| Crystal | Symmetry | Theory | Result |
|---|---|---|---|
| tetragonal Zn₂Ag₂Ca | I4/mmm, #139 | r²SCAN | unscreened Drude ħω_p 5.81 eV; smallest principal value of unscreened ħω_p 5.62 eV; energy of the lowest-lying plasmon 8.38 eV; plasmonic quality factor −ε1/ε2 at 633 nm 2.6; fraction of incident sunlight absorbed by an opaque specimen 16 %; light transmittance τv of a 10 nm layer 40 % |
| trigonal Sr₂RaO₃ | P3̄m1, #164 | r²SCAN | first-neighbor distance r(Sr–O) 2.62 Å; first-neighbor distance r(Ra–O) 2.79 Å |
| triclinic HgBiN | P1̄, #2 | r2SCAN+rVV10 | mean atomic volume 30.1 Å³ per atom |
| tetragonal SnCo₂Fe₄Si | P4̄m2, #115 | r2SCAN+SOC | magnetocrystalline anisotropy K 0.27 MJ/m³; magneto-crystalline anisotropy energy E_MCA 0.028 meV per magnetic atom; anisotropy field 0.48 T; dimensionless magnetic hardness (κ) 0.41; theoretical (BH)_max 368 kJ/m³; spin-only saturation magnetization μ₀M_s 1.45 T |
| monoclinic (H₃O)Fe(H₅O₂)F₅·2H₂O | Pc, #7 | r2SCAN+U+rVV10 shifted to the HSE06 gap | index of refraction for b-polarized light (589 nm) 1.45; RI (589 nm, ⊥ bc plane) 1.46; nc(589 nm) 1.47 |
| rhombohedral AuYO₂ | R3̄m, #166 | r²SCAN | me* in the ab plane 0.35 m₀; electron effective mass along [001] 0.88 m₀ |
| rhombohedral CuBiP₂Se₆ | R3̄, #148 | r2SCAN+rVV10 | n(Se 4p) per atom summed over filled states 4.4; VBM-referenced center of mass of the occupied Se 4p partial DOS -2.81 eV |
| tetragonal MnCuSr₂O₃S | P4/nmm, #129 | r²SCAN | Im ε_inter at ħω = 0.5 eV 5.0; Im ε_inter at ħω = 0.75 eV 2.6; Im ε_inter at ħω = 1 eV 3.3; Im ε_inter at ħω = 1.25 eV 1.7; Im ε_inter at ħω = 1.5 eV 1.3; Im ε_inter at ħω = 2 eV 0.77 |
| tetragonal Al₂Fe₉V | P4/mmm, #123 | r²SCAN | real relative permittivity (n² − k²) at 633 nm -6.1; imaginary part of the relative permittivity at 633 nm 29 |
| triclinic C₁₂H₃₃F₁₂N₆NaO₁₂Si₂ | P1̄, #2 | r2SCAN+rVV10 | bulk modulus B 30 GPa |
| monoclinic Rh₂SeSBr₂ | Cm, #8 | r2SCAN+rVV10 shifted to the HSE06 gap | refractive index at 589 nm for light polarized almost perpendicular to the bc plane 3.36; principal index of refraction at λ = 589 nm with vibration direction 7° from c 3.86; index of refraction for b-polarized light (589 nm) 3.92 |
| monoclinic BiGeF₇ | P2₁, #4 | r2SCAN shifted to the HSE06 gap+SOC | index of refraction for b-polarized light (589 nm) 1.62; n(589 nm) at 31° from the a axis 1.62; principal index of refraction at λ = 589 nm with vibration direction 41° from c 1.64 |
| hexagonal Al₃NiHf₃Ge₂ | P6̄2m, #189 | r²SCAN | mean atomic volume 16.4 Å³ per atom |
| monoclinic AgMg₁₁Ca | C2/m, #12 | r²SCAN | Drude plasma frequency 5.14 eV; r.m.s. Fermi speed 7.21 ×10⁵ m/s; bulk resistivity × electron mean free path 14.4 ×10⁻¹⁶ Ω m²; smallest principal plasma frequency 5.02 eV; maximum plasma frequency 5.38 eV; resistivity scaling figure of merit ρλ for the best axis 13.8 ×10⁻¹⁶ Ω m² |
| CeZnGa | P63/mmc | r²SCAN | theoretical electronic band gap 0.00 eV |
| orthorhombic CuPd₄Mo | Pmmm, #47 | r²SCAN | real relative permittivity (n² − k²) at 633 nm -7.8; imaginary part of the relative permittivity at 633 nm 37 |
| BiHfZrO6 | Cmm2 | r²SCAN | bulk modulus B 186 GPa |
| Ti2ON2 | P1 | r²SCAN | effective mass of holes at an angle of 13° to [101] 1.6 m₀; effective mass of holes at an angle of 17° to [110] 2.5 m₀; effective mass of holes at an angle of 11° to [011] 3.3 m₀ |
| monoclinic PuCrO₆ | C2, #5 | r2SCAN+rVV10 | first-neighbor distance r(Cr–O) 1.64 Å; first-neighbor distance r(Pu–O) 1.74 Å |
| monoclinic EuNaO₂ | C2/c, #15 | r²SCAN | logarithmic volume derivative of the magnetic moment 0.06; incompressibility K 80.9 GPa |
| rhombohedral BiNa₆RbO₆ | R3̄m, #166 | r2SCAN shifted to the HSE06 gap | refractive index in the long-wavelength limit 1.80; high-frequency dielectric constant 3.22; index of refraction n for 589 nm light 1.87; long-wavelength Δn 0.005; refractive-index anisotropy at 589 nm 0.010; energy at which direct absorption first reaches 1 per micrometre 3.12 eV |
| triclinic C₁₃H₁₆N₆O | P1̄, #2 | r2SCAN+rVV10 | splitting of the top two valence bands 0.08 eV |
| orthorhombic Zn₅Rh₇B₃ | Pmma, #51 | r²SCAN | Drude plasma frequency 3.78 eV; r.m.s. Fermi speed 4.80 ×10⁵ m/s; bulk resistivity × electron mean free path 17.4 ×10⁻¹⁶ Ω m²; smallest principal plasma frequency 2.09 eV; maximum plasma frequency 5.31 eV; resistivity scaling figure of merit ρλ for the best axis 8.57 ×10⁻¹⁶ Ω m² |
| orthorhombic Cu₂SrS₂ | Pnma, #62 | r2SCAN shifted to the HSE06 gap | refractive index n along [100] at λ = 589 nm 2.87; index of refraction for b-polarized light (589 nm) 2.93; nc(589 nm) 3.04 |
| orthorhombic NbAsO₄ | Pna2₁, #33 | r2SCAN shifted to the HSE06 gap | energy at which direct absorption first reaches 1 per micrometre 4.26 eV; theoretical absorption threshold measured from the band-gap energy 0.09 eV; energy at which direct absorption first reaches 10 per micrometre 4.38 eV; α at 589 nm (direct transitions only) 0.00 per μm; maximum theoretical PV efficiency for a 0.5-micrometer-thick absorber (direct absorption only) 0.0 % |
| triclinic C₂₈H₁₈Cl₆ | P1̄, #2 | r2SCAN+rVV10 shifted to the HSE06 gap | refractive index in the long-wavelength limit 1.81; high-frequency dielectric constant 3.29; index of refraction n for 589 nm light 1.86; long-wavelength Δn 0.187; refractive-index anisotropy at 589 nm 0.211; reciprocal dispersive power 24 |
| CsTlWS4 | P21/m | HSE | theoretical electronic band gap 2.73 eV |
| monoclinic Ga₂Mg₃Ba₄ | C2/m, #12 | r²SCAN | mean atomic volume 36.4 Å³ per atom |
| rhombohedral Pt₃Mg₄ | R3̄m, #166 | r²SCAN | N(EF) with SOC 0.30 per eV per atom; E_coh (SOC) 3.95 eV per atom |
| monoclinic Sc₆AsN₂S₃ | C2/m, #12 | r²SCAN | C44 107 GPa; C55 81.9 GPa; C66 80.6 GPa; C15 6.7 GPa; C25 -5.1 GPa; C35 1.0 GPa |
| trigonal Sn₇Mg₁₂Ba₂ | P3̄, #147 | r²SCAN | me* in the ab plane 0.61 m₀; electron effective mass along [001] 0.38 m₀ |
| Sr2PdCu3Ga4 | P-4m2 | r²SCAN | abs(CQ) for Pd 83.6 MHz; highest Pd NQR frequency 25.1 MHz |